Computed values

gas-phase reaction [Ca(Me-amd)2]2 → 2 Ca(Me-amd)2, Me-amd: N,N'-dimethylacetamidinato; a collision-limit estimate on ωB97M-V//PBE0-D3(BJ) (remark: not checked against measurements); log10 of an upper bound on the high-pressure rate constant in s⁻¹ (200 °C) -0.6; log10 of an upper bound on the high-pressure rate constant in s⁻¹ (300 °C) 2.9; log10 of an upper bound on the high-pressure rate constant in s⁻¹ (400 °C) 5.4
gas-phase reaction SiCl3(OH) → SiCl2(OH) + Cl; a collision-limit estimate on ωB97M(2)//PBE0-D3(BJ) (remark: not checked against measurements); log10 of an upper bound on the high-pressure rate constant in s⁻¹ (200 °C) -34.3; log10 of an upper bound on the high-pressure rate constant in s⁻¹ (300 °C) -25.3; log10 of an upper bound on the high-pressure rate constant in s⁻¹ (400 °C) -19.0
gas-phase reaction SnCl2(NMe2)2 → SnCl(NMe2)2 + Cl; a collision-limit estimate on PBE0-D3(BJ) (remark: not checked against measurements); log10 of an upper bound on the high-pressure rate constant in s⁻¹ (200 °C) -20.4; log10 of an upper bound on the high-pressure rate constant in s⁻¹ (300 °C) -13.7; log10 of an upper bound on the high-pressure rate constant in s⁻¹ (400 °C) -9.0
gas-phase reaction B(NMe2)(OiPr)2 → B(OiPr)2 + NMe2; a collision-limit estimate on ωB97M-V//PBE0-D3(BJ) (remark: not checked against measurements); log10 of an upper bound on the high-pressure rate constant in s⁻¹ (200 °C) -32.2; log10 of an upper bound on the high-pressure rate constant in s⁻¹ (300 °C) -23.0; log10 of an upper bound on the high-pressure rate constant in s⁻¹ (400 °C) -16.5
gas-phase reaction GeF4(SMe2) → GeF4 + Me2S; a collision-limit estimate on PBE0-D3(BJ) (remark: not checked against measurements); log10 of an upper bound on the high-pressure rate constant in s⁻¹ (200 °C) 12.4
gas-phase reaction Sn(SiMe3)Cl3 → SnCl3 + SiMe3; a collision-limit estimate on ωB97M-V//PBE0-D3(BJ) (remark: not checked against measurements); log10 of an upper bound on the high-pressure rate constant in s⁻¹ (200 °C) -14.9; log10 of an upper bound on the high-pressure rate constant in s⁻¹ (300 °C) -8.9; log10 of an upper bound on the high-pressure rate constant in s⁻¹ (400 °C) -4.8
gas-phase reaction Hf(NiPr2)4 → Hf(NiPr2)3 + NiPr2; a collision-limit estimate on ωB97M-V//PBE0-D3(BJ) (remark: not checked against measurements; the functionals disagree widely); log10 of an upper bound on the high-pressure rate constant in s⁻¹ (200 °C) -18.6; log10 of an upper bound on the high-pressure rate constant in s⁻¹ (300 °C) -11.6; log10 of an upper bound on the high-pressure rate constant in s⁻¹ (400 °C) -6.7
gas-phase reaction Ge(SiH3)Cl3 → GeCl3 + SiH3; a collision-limit estimate on PBE0-D3(BJ) (remark: not checked against measurements); log10 of an upper bound on the high-pressure rate constant in s⁻¹ (200 °C) -12.9; log10 of an upper bound on the high-pressure rate constant in s⁻¹ (300 °C) -7.4; log10 of an upper bound on the high-pressure rate constant in s⁻¹ (400 °C) -3.6
gas-phase reaction SiCl2(NH2Me) → SiCl2 + MeNH2; a collision-limit estimate on PBE0-D3(BJ) (remark: not checked against measurements); log10 of an upper bound on the high-pressure rate constant in s⁻¹ (200 °C) 5.3; log10 of an upper bound on the high-pressure rate constant in s⁻¹ (300 °C) 7.5; log10 of an upper bound on the high-pressure rate constant in s⁻¹ (400 °C) 9.0
gas-phase reaction AlF2Cl → AlF2 + Cl; a collision-limit estimate on r²SCAN-D4//PBE0-D3(BJ) (remark: not checked against measurements); log10 of an upper bound on the high-pressure rate constant in s⁻¹ (200 °C) -35.9; log10 of an upper bound on the high-pressure rate constant in s⁻¹ (300 °C) -26.8; log10 of an upper bound on the high-pressure rate constant in s⁻¹ (400 °C) -20.3
the gas-phase reaction TaCl4(NSi2H6) → TaCl4 + NSi2H6, NSi2H6: disilylamido; a collision-limit estimate on PBE0-D3(BJ) (remark: not checked against measurements); log10 of an upper bound on the high-pressure rate constant in s⁻¹ (200 °C) -19.6; log10 of an upper bound on the high-pressure rate constant in s⁻¹ (300 °C) -12.7; log10 of an upper bound on the high-pressure rate constant in s⁻¹ (400 °C) -7.8
the gas-phase reaction Ge(allyl)2 → Ge(allyl) + allyl; a collision-limit estimate on r²SCAN-D4//PBE0-D3(BJ) (remark: not checked against measurements); log10 of an upper bound on the high-pressure rate constant in s⁻¹ (200 °C) -0.3; log10 of an upper bound on the high-pressure rate constant in s⁻¹ (300 °C) 3.0; log10 of an upper bound on the high-pressure rate constant in s⁻¹ (400 °C) 5.4
gas-phase reaction Ir(C5Me5)(C2H4)2 → Ir(C2H4)2 + C5Me5; a collision-limit estimate on PBE0-D3(BJ) (remark: not checked against measurements); log10 of an upper bound on the high-pressure rate constant in s⁻¹ (200 °C) -17.7; log10 of an upper bound on the high-pressure rate constant in s⁻¹ (300 °C) -10.9; log10 of an upper bound on the high-pressure rate constant in s⁻¹ (400 °C) -6.2
the gas-phase reaction SiF(NMe2)3 → SiF(NMe2)2 + NMe2; a collision-limit estimate on CCSD(T)//PBE0-D3(BJ) (remark: not checked against measurements); log10 of an upper bound on the high-pressure rate constant in s⁻¹ (200 °C) -26.7; log10 of an upper bound on the high-pressure rate constant in s⁻¹ (300 °C) -18.5; log10 of an upper bound on the high-pressure rate constant in s⁻¹ (400 °C) -12.7
the gas-phase reaction Rh(acnac)3 → Rh(acnac)2 + acnac, acnac: 4-methylamino-3-penten-2-onato; a collision-limit estimate on ωB97M-V//PBE0-D3(BJ) (remark: not checked against measurements); log10 of an upper bound on the high-pressure rate constant in s⁻¹ (200 °C) -9.0; log10 of an upper bound on the high-pressure rate constant in s⁻¹ (300 °C) -3.5; log10 of an upper bound on the high-pressure rate constant in s⁻¹ (400 °C) 0.3
gas-phase reaction HfH4 → HfH3 + H; a collision-limit estimate on ωB97M(2)//PBE0-D3(BJ) (remark: not checked against measurements); log10 of an upper bound on the high-pressure rate constant in s⁻¹ (200 °C) -19.3; log10 of an upper bound on the high-pressure rate constant in s⁻¹ (300 °C) -13.0; log10 of an upper bound on the high-pressure rate constant in s⁻¹ (400 °C) -8.5